Simulation summary

aqueous [B(C2H4NO2)(OH)3]⁻, tetrahedral, singlet, ligand bound by 1 amine N; ligand, in any protonation state: glycinate by B3LYP-D4/C-PCM with 12 explicit outer waters → mean length of the B–N bonds to the ligand's amine donors 1.636 Å, d_avg(B–OH) 1.458 Å, number of hydrogen bonds accepted from the solute by outer-shell water molecules 4, number of H-bonds accepted by the solute from the outer waters 7